Computed values

Compound  Symmetry  Case  Method  Remark  Result
acac* + N2H4* → Hacac* + NH2NH* on Mo(110)  -  Hacac: acetylacetone (enol), acac: acetylacetonate  harmonic transition-state theory on rev-vdW-DF2  this method missed its lab check on barriers  common logarithm of the rate constant of the back reaction in s⁻¹ per site, at 300 °C and unit coverages 6.2
amorphous InGaZnO4  -  O atom (bonded to 2 Ga and 1 Zn; 3.23 Å from the defect) at an O vacancy (charge 0; the missing O was bonded to 2 In, 1 Ga and 1 Zn; nearest metals In at 1.9 Å, Zn at 2.0 Å, Ga at 2.0 Å, In at 2.1 Å and Zn at 3.3 Å)  LAK on r2SCAN geometries  such values missed their lab check; a learned potential made the glass  nuclear quadrupole coupling constant C_Q of ¹⁷O 4.11 MHz
β-carborundum  -  Y substituting for C (Y_C), charge +3, Y relaxed off the site, no free-carrier scattering, 1e20 defects/cm³  HSE06 (partly with r2SCAN force constants) + T-matrix and Boltzmann transport  the same calculation in r2SCAN missed its lab check on dopants that give free carriers; the defect's scattering is probably a little low; may not be converged in the phonon mesh; from a small supercell, whose images affect the defect strongly  lattice thermal conductivity κL at 300 K for a boundary mean free path of 20 nm 25.6 W m⁻¹ K⁻¹; lattice thermal conductivity κL at 300 K for a boundary mean free path of 100 nm 47.7 W m⁻¹ K⁻¹; lattice thermal conductivity κL at 300 K for a boundary mean free path of 1000 nm 67.1 W m⁻¹ K⁻¹
single Cu adatom at a close-packed Cu(100) step with Ag occupying half of the edge sites in alternation  -  -  PBEsol  the same calculation in r2SCAN+rVV10 missed its lab check on barriers; the adatom is metastable, as it's lower once it enters or rearranges the surface; the added element's arrangement is assumed  terrace migration energy for hopping, upper terrace 0.630 eV; migration barrier along the step bottom, by hopping 0.477 eV; interlayer hopping barrier Ea, upper step edge → lower terrace 0.910 eV; Ehrlich–Schwöbel barrier via hopping (saddle-point energy at the step minus that on the terrace) 0.439 eV; energy barrier for an adatom at the upper step edge to descend by exchange with a step-edge atom 0.334 eV; Ehrlich-Schwoebel (ES) barrier, exchange mechanism, as descent saddle minus terrace saddle -0.137 eV
Ta(110) bearing 3.3 terrace Cl per nm²  -  etch step *TaO + *Cl → TaOCl(g) (the Ta is an adatom, and takes Cl from the terrace), 1.23 nm² cell  rev-vdW-DF2//r2SCAN+rVV10  not checked against measurements  reaction energy to the adsorbed products, before desorption 0.26 eV; reaction energy to the adsorbed product in its lowest form found -0.18 eV
zinc-blende indium monophosphide  No. 216  Ni substituting for In (Ni_In)  HSE06  this method missed its lab check  most positive thermodynamically stable charge state 0.00 e; lowest thermodynamically stable charge state -1 e
sapphire (aluminum(III) oxide)  -  N at an interstitial site (N_i), in its lowest form at each charge  r2SCAN  the supercell may bias an open shell's anisotropy; not checked against measurements  algebraically smallest eigenvalue of Pij, the elastic dipole tensor, in the 0 charge state (positive if the crystal expands) 10.5 eV; median of the three elastic dipole tensor eigenvalues for the defect with charge 0 (positive when the crystal tends to expand) 12.5 eV; elastic dipole tensor, max. principal value (q = 0, > 0 for expansion) 28.7 eV
diamond cubic elemental silicon  -  Te on a lattice site (Te_Si), in its lowest form at each charge  HSE06  -  relaxation volume for q = +1, EF at the VBM 12.3 Å³; defect relaxation volume in charge state +1 at EF = E_CBM 9.4 Å³; rate of change of the formation energy with equibiaxial tensile strain in (001), charge +1, Fermi level at the top of the valence band -94 meV/%; formation energy strain slope, uniaxial tension ∥ [110], q = +1, EF − E_VBM = 0 -44 meV/%
indium zinc oxide (amorphous, 1 In per 3 Zn)  -  O atom (bonded to 4 Zn; 2.67 Å from the defect) at an O vacancy holding one H (charge +1; as H on metal; the missing O was bonded to 2 In and 2 Zn; nearest metals Zn at 1.8 Å, In at 2.2 Å, In at 2.4 Å, Zn at 2.6 Å and Zn at 3.0 Å)  LAK on r2SCAN geometries  such values missed their lab check; a learned potential made the glass  nuclear quadrupole coupling constant C_Q of ¹⁷O -2.57 MHz
HF-adsorbed fluorinated rutile TiO2(110) (rearranged, terminal + bridging F, 7.0 HF/nm²)  -  removal of one surface atom as H2O(g), 1.15 nm² cell  rev-vdW-DF2//r2SCAN+rVV10  not checked against measurements; a rebuilt layer, which a real surface needn't reach; an upper bound; sensitive to the slab's thickness  energy required for removal at the least strongly held site found, any ligands being taken from the surface 1.10 eV
Cu at the Σ7 (21-30)[0001] symmetric tilt grain boundary in hcp Ru  -  substituting for Ru, 3.28 solute atoms per nm²  r2SCAN  the solute changed the boundary's structure  d_min(Cu-Ru) 2.38 Å; Q_Bader of solute Cu 0.01 e; GB expansion along the plane normal, referenced to the clean GB -0.16 Å
thermal ALD of NbSi2 on Si-terminated NbSi2(10-12) from Nb(N(CH3)2)5, then SiCl4, then H2  -  doses: 10 Pa for 2 s then 100 Pa for 10 s then 100 Pa for 10 s, with 5 s purges  a mean-field microkinetic model on RPBE//rev-vdW-DF2 (worse than guessing on published processes)  this model missed its lab check; growth from the precursor alone may be false; the model has no sink for the precursor's carbon, so any that stays limits growth; some by-products' volatility is assumed; saturation is unsure, as dense layers rebuild the surface; no growth of NbSi2; that may be false, as this functional puts deposition too far uphill  net GPC (Nb, 100 °C) 0.00 atoms/nm²; net GPC (Si, 100 °C) 0.00 atoms/nm²; net GPC (Nb, 200 °C) 0.00 atoms/nm²; net GPC (Si, 200 °C) 0.00 atoms/nm²; net GPC (Nb, 300 °C) 0.00 atoms/nm²; net GPC (Si, 300 °C) 0.00 atoms/nm²